DFT results

[GGA-PBEsol] Li₄IrAuIn₂ (P6̄m2): computed band gap = 0.00 eV